Simulation summary

intermediate in the aqueous cleavage of the Si-Cl bond of Si(SiH3)3-Cl (a cluster model of silicon after a halogen's etch) by HF, 1 further explicit water, etchant at 1 mol/L, associative path; at this point: adduct by ωB97M-V/SMD//B3LYP-D4 -> WBI(Si–Cl_leaving) 0.36, q_IAO(central Si) 0.40 e, charge of the departing Cl atom in the intrinsic atomic orbital basis -0.64 e, Wiberg index of the Si–F bond just formed 0.37
the intermediate in the aqueous cleavage of the Si-Cl bond of Si(SiH3)3-Cl (a cluster model of silicon after a halogen's etch) by HF2⁻, 1 further explicit water, etchant at 1 mol/L, associative path; at this point: adduct by ωB97M-V/SMD//B3LYP-D4 -> WBI(Si–Cl_leaving) 0.25, q_IAO(central Si) 0.47 e, charge of the departing Cl atom in the intrinsic atomic orbital basis -0.71 e, Wiberg index of the Si–F bond just formed 0.46